DFT results

orthorhombic K2SiP2 [Ibam, orthorhombic], Ge_Si defect, 1 in every 6 substituted / HSE06 hybrid DFT (remark: doubtful: it includes the strain energy of another functional's geometry) / energy of substitution: 0.61 eV
hexagonal titanium indium tin carbide Ti4InSnC2 [P-6m2, hexagonal], Mg_In defect, 1 in every 4 substituted / HSE06 hybrid DFT (remark: doubtful: it includes the strain energy of another functional's geometry) / energy of substitution: 0.64 eV
hexagonal Sc3Rh2In3 intermetallic [P-62m, hexagonal], Ir_Rh defect, 1 in every 6 substituted / DFT-LDA (remark: doubtful: it includes the strain energy of another functional's geometry) / energy of substitution: 0.05 eV
tetragonal perovskite strontium hafnium oxide, Zr_Sr defect, 1 in every 8 substituted / HSE06 hybrid DFT (remark: doubtful: it includes the strain energy of another functional's geometry) / energy of substitution: 4.30 eV
trigonal Yb2CN2O2 [P-3m1, trigonal], B_C defect, 1 in every 4 substituted / SevenNet-l3i5 (machine-learned potential) / energy of substitution: 0.80 eV
TiSi2 [P3212], Ga substituting for Ti, 1 in 9 / r²SCAN+SOC (remark: doubtful: it includes the strain energy of another functional's geometry) / energy of substitution: 3.61 eV
MnFe2Ni [P4mm], Cu substituting for Ni, 1 in 9 / BEEF-vdW (remark: doubtful: it includes the strain energy of another functional's geometry) / energy of substitution: 0.14 eV
monoclinic silicon diphosphate (SiP2O7) [P21/c, monoclinic], Ga_Si defect, 1 in every 4 substituted / DFT (PBEsol) / energy of substitution: 4.34 eV
L21 SnCo2Mn, Cr_Sn defect, 1 in every 8 substituted / r2SCAN meta-GGA (remark: doubtful) / energy of substitution: 0.71 eV
D019 Ir3W, Co_W defect, 1 in every 6 substituted / MACE-MPA-0 (machine-learned potential) / energy of substitution: 1.52 eV
L12 trinickel silicide, Ru_Ni defect, 1 in every 24 substituted / HSE06 hybrid DFT / energy of substitution: 0.84 eV
cubic double perovskite MoYBa2O6, La_Y defect, 1 in every 4 substituted / DFT (PBEsol) / energy of substitution: 1.46 eV
tetragonal ZrHf4CN4 [I4mm, tetragonal], As_N defect (site 1 of 4), 1 in every 20 substituted / optB88-vdW (remark: doubtful: it includes the strain energy of another functional's geometry) / energy of substitution: 5.66 eV
cubic TiFeCo4 intermetallic [F-43m, cubic], Ni_Co defect, 1 in every 16 substituted / MACE-MPA-0 (machine-learned potential) / energy of substitution: -0.01 eV
orthorhombic molybdenum diphosphide (MoP2) [Cmc21, orthorhombic], Ta_Mo defect, 1 in every 12 substituted / r²SCAN+SOC (remark: doubtful: it includes the strain energy of another functional's geometry) / energy of substitution: -0.17 eV
tetragonal ordered Rb0.5K0.5MgH3 [P4/mmm, tetragonal], Ba_K defect, 1 in every 4 substituted / optB86b-vdW (remark: doubtful: it includes the strain energy of another functional's geometry) / energy of substitution: -0.08 eV